First-principles data

- Li/Si co-doped zinc-blende AlN (8.33% Li and 16.7% Si, as fractions of cation sites), stress-free, one quasi-random Al36Si8Li4N48 cell: r2SCAN+rVV10 cell volume divided by the number of cation sites 20.44 Å3
- In/Gd co-doped zinc-blende AlN (4.17% In and 4.17% Gd, as fractions of cation sites), stress-free, one quasi-random Al44In2Gd2N48 cell: r2SCAN+rVV10 cell volume divided by the number of cation sites 21.72 Å3
- polar o-HfO2 co-doped on the cation sublattice with Ca (3.12%) and Mo (3.12%), stress-free, one quasi-random Hf30CaMoO64 cell, lowest unconstrained path found for polarization reversal in 32 formula units: r2SCAN+rVV10 cell volume per cation at the saddle point 33.40 Å3, calculated E_gap (at the transition state) 2.62 eV
- Lu-doped polar orthorhombic ZrO2 (Pca2₁) with Lu on 6.25% of cation sites and charge-compensating vacancies on 1.56% of O sites, (111) film at +2% biaxial strain, one quasi-random Zr30Lu2O63 cell, uniform polarization reversal with oxygen crossing the cation planes, through Pbcm: r2SCAN+rVV10 cell volume per cation at the saddle point 34.31 Å3, calculated E_gap (at the transition state) 3.49 eV
- wurtzite GaN with Sr on 25% of the cation sites and Si on 25% of the cation sites, stress-free, one quasi-random Ga24Sr12Si12N48 cell, lowest unconstrained path found for polarization reversal in 48 formula units: r2SCAN+rVV10 (remark: the saddle is unconfirmed) cell volume per cation at the saddle point 25.93 Å3, c/a at the transition state 1.536, calculated E_gap (at the transition state) 1.33 eV
- monoclinic (P21/c) HfO2 with Y on 12.5% of the cation sites and compensating vacancies on 3.12% of the O sites, clamped to the polar phase's (001) plane at -2% biaxial strain, in its own lowest orientation, one quasi-random Hf28Y4O62 cell: r2SCAN+rVV10 cell volume divided by the number of cation sites 33.93 Å3, (σxx + σyy)/2 with z along the plane normal, tensile positive -9.6 GPa
- wurtzite GaN alloyed with Gd at 33.3% of the cation sites, (0001) film at +2% biaxial strain, one quasi-random Ga32Gd16N48 cell, lowest unconstrained path found for polarization reversal in 48 formula units: r2SCAN+rVV10 (remark: 4f levels left out) cell volume per cation at the saddle point 27.77 Å3, c/a at the transition state 1.532, calculated E_gap (at the transition state) 1.73 eV
- GaN, layered hexagonal, buckling suppressed by constraint, cation-site dopants Mg (25%) and Mo (8.33%), stress-free, one quasi-random Ga32Mg12Mo4N48 cell: r2SCAN+rVV10 (remark: an electronic state is unsure) cell volume divided by the number of cation sites 22.81 Å3, c/a ratio 1.343
- polar o-Hf0.5Zr0.5O2 co-doped on the cation sublattice with Y (3.12%) and P (3.12%), stress-free, one quasi-random Hf15Zr15YPO64 cell, uniform polarization reversal with the polar and spacer layers swapping roles: r2SCAN+rVV10 (remark: the band's highest image may be no saddle; another path to the same state is lower) cell volume per cation at the saddle point 36.34 Å3, calculated E_gap (at the transition state) 4.61 eV
- wurtzite GaN with Mg on 8.33% of the cation sites and Zr on 8.33% of the cation sites, (0001) film at -2% biaxial strain, one quasi-random Ga40Mg4Zr4N48 cell, lowest unconstrained path found for polarization reversal in 48 formula units: r2SCAN+rVV10 cell volume per cation at the saddle point 23.44 Å3, c/a at the transition state 1.703, calculated E_gap (at the transition state) 2.30 eV
- Zn-doped polar orthorhombic ZrO2 (Pca2₁) with Zn on 3.12% of cation sites and charge-compensating vacancies on 1.56% of O sites, (111) film at 0% biaxial strain, one quasi-random Zr31ZnO63 cell, lowest unconstrained path found for polarization reversal in 32 formula units: r2SCAN+rVV10 cell volume per cation at the saddle point 33.86 Å3, calculated E_gap (at the transition state) 4.28 eV
- Be+Sn co-substituted rocksalt AlN (cation-site fractions: 16.7% Be, 16.7% Sn), stress-free, one quasi-random Al32Be8Sn8N48 cell: r2SCAN+rVV10 cell volume divided by the number of cation sites 17.76 Å3
- rock salt Al0.75Sc0.25N with Zn on 4.17% of the cation sites and Hf on 4.17% of the cation sites, stress-free, one quasi-random Al32Sc12Hf2Zn2N48 cell: r2SCAN+rVV10 cell volume divided by the number of cation sites 18.63 Å3
- layered hexagonal (held flat) GaN with Be on 4.17% of the cation sites and Si on 4.17% of the cation sites, stress-free, one quasi-random Ga44Be2Si2N48 cell: r2SCAN+rVV10 cell volume divided by the number of cation sites 21.80 Å3, c/a ratio 1.443
- polar orthorhombic (Pca21) ZrO2 with Er on 6.25% of the cation sites and compensating vacancies on 1.56% of the O sites, (001) film at +2% biaxial strain, one quasi-random Zr30Er2O63 cell, uniform polarization reversal with oxygen crossing the cation planes, through Pbcm: r2SCAN+rVV10 (remark: 4f levels left out) cell volume per cation at the saddle point 34.04 Å3, calculated E_gap (at the transition state) 3.31 eV
- polar o-Hf0.5Zr0.5O2 co-doped on the cation sublattice with Ga (6.25%) and P (6.25%), stress-free, one quasi-random Hf14Zr14Ga2P2O64 cell: r2SCAN+rVV10 cell volume divided by the number of cation sites 33.54 Å3, average polar anion displacement relative to the fluorite structure 0.203 Å
- polar o-HfO2 co-doped on the cation sublattice with Sr (3.12%) and W (3.12%), stress-free, one quasi-random Hf30SrWO64 cell, uniform polarization reversal with the polar and spacer layers swapping roles: r2SCAN+rVV10 (remark: another path to the same state is lower) cell volume per cation at the saddle point 35.40 Å3, calculated E_gap (at the transition state) 3.32 eV
- Sc-doped polar orthorhombic HfO2 (Pca2₁) with Sc on 12.5% of cation sites and charge-compensating vacancies on 3.12% of O sites, (001) film at -2% biaxial strain, one quasi-random Hf28Sc4O62 cell, uniform polarization reversal with the polar and spacer layers swapping roles: r2SCAN+rVV10 cell volume per cation at the saddle point 32.15 Å3, calculated E_gap (at the transition state) 4.38 eV
- Ba-doped polar orthorhombic Hf0.5Zr0.5O2 (Pca2₁) with Ba on 3.12% of cation sites and charge-compensating vacancies on 1.56% of O sites, (001) film at -1% biaxial strain, one quasi-random Zr16Hf15BaO63 cell, uniform polarization reversal with the polar and spacer layers swapping roles: r2SCAN+rVV10 cell volume per cation at the saddle point 33.45 Å3, calculated E_gap (at the transition state) 4.33 eV
- NaCl-type Zn0.67Mg0.33O with Al on 8.33% of cation sites, compensated by 4.17% cation-site vacancies, stress-free, one quasi-random Zn26Mg16Al4O48 cell: r2SCAN+rVV10 cell volume divided by the number of cation sites 18.63 Å3
- Be-doped polar orthorhombic ZrO2 (Pca2₁) with Be on 3.12% of cation sites and charge-compensating vacancies on 1.56% of O sites, (111) film at -2% biaxial strain, one quasi-random Zr31BeO63 cell, uniform polarization reversal through the tetragonal structure: r2SCAN+rVV10 cell volume per cation at the saddle point 33.35 Å3, calculated E_gap (at the transition state) 4.34 eV
- tetragonal (P42/nmc) ZrO2 co-doped with 3.12 at.% Ga and 3.12 at.% V (cation basis), stress-free, one quasi-random Zr30GaVO64 cell: r2SCAN+rVV10 cell volume divided by the number of cation sites 33.49 Å3
- polar o-Hf0.5Zr0.5O2 with 12.5% of the cations replaced by Ce, (001) film at -2% biaxial strain, one quasi-random Hf14Zr14Ce4O64 cell, uniform polarization reversal through the tetragonal structure: r2SCAN+rVV10 cell volume per cation at the saddle point 33.56 Å3, calculated E_gap (at the transition state) 2.55 eV
- HfO2 (Pbcn, SG 60) with gadolinium at 6.25% of cation sites, charge neutrality being kept by oxygen vacancies at 1.56% of oxygen sites, clamped to the polar phase's (111) plane at +3% biaxial strain, in its own lowest orientation, one quasi-random Hf30Gd2O63 cell: r2SCAN+rVV10 cell volume divided by the number of cation sites 36.40 Å3, (σxx + σyy)/2 with z along the plane normal, tensile positive 4.9 GPa
- polar o-HfO2 with 12.5% of the cations replaced by Ti, (111) film at -2% biaxial strain, one quasi-random Hf28Ti4O64 cell, uniform polarization reversal with the polar and spacer layers swapping roles: r2SCAN+rVV10 cell volume per cation at the saddle point 33.11 Å3, calculated E_gap (at the transition state) 3.65 eV
- tetragonal (P42/nmc) ZrO2 with Sr on 6.25% of the cation sites and Ta on 12.5% of the cation sites, stress-free, one quasi-random Zr26Ta4Sr2O64 cell: r2SCAN+rVV10 (remark: the tetragonal cell is distorted, and is tetragonal only on average) cell volume divided by the number of cation sites 34.67 Å3
- La-doped polar orthorhombic ZrO2 (Pca2₁) with La on 6.25% of cation sites and charge-compensating vacancies on 1.56% of O sites, (001) film at +1% biaxial strain, one quasi-random Zr30La2O63 cell, uniform polarization reversal with oxygen crossing the cation planes, through Pbcm: r2SCAN+rVV10 cell volume per cation at the saddle point 34.20 Å3, calculated E_gap (at the transition state) 3.68 eV
- Sr-doped polar orthorhombic Hf0.5Zr0.5O2 (Pca2₁) with Sr on 3.12% of cation sites and charge-compensating vacancies on 1.56% of O sites, (111) film at -2% biaxial strain, one quasi-random Zr16Hf15SrO63 cell, uniform polarization reversal with oxygen crossing the cation planes, through Pbcm: r2SCAN+rVV10 cell volume per cation at the saddle point 32.53 Å3, calculated E_gap (at the transition state) 3.92 eV
- wurtzite AlN:Zr with 6.25% cation-site substitution and 2.08% of cation sites vacant for charge compensation, (0001) film at +3% biaxial strain, one quasi-random Al44Zr3N48 cell, lowest unconstrained path found for polarization reversal in 48 formula units: r2SCAN+rVV10 cell volume per cation at the saddle point 21.99 Å3, c/a at the transition state 1.488, calculated E_gap (at the transition state) 2.91 eV
- polar orthorhombic (Pca21) HfO2 with Al on 6.25% of the cation sites and Ta on 6.25% of the cation sites, (001) film at -2% biaxial strain, one quasi-random Hf28Al2Ta2O64 cell, lowest unconstrained path found for polarization reversal in 32 formula units: r2SCAN+rVV10 cell volume per cation at the saddle point 31.96 Å3, calculated E_gap (at the transition state) 4.19 eV
- ZnO in the flat-layer P6_3/mmc-type hexagonal structure (planarity imposed), cation sites 4.17% occupied by Si and 4.17% vacant for charge neutrality, stress-free, one quasi-random Zn44Si2O48 cell: r2SCAN+rVV10 cell volume divided by the number of cation sites 22.10 Å3, c/a ratio 1.305
- antipolar orthorhombic (Pbca) Hf0.5Zr0.5O2 with Al on 12.5% of the cation sites and compensating vacancies on 3.12% of the O sites, clamped to the polar phase's (001) plane at -2% biaxial strain, in its own lowest orientation, one quasi-random Hf14Zr14Al4O62 cell: r2SCAN+rVV10 cell volume divided by the number of cation sites 32.50 Å3, (σxx + σyy)/2 with z along the plane normal, tensile positive 0.5 GPa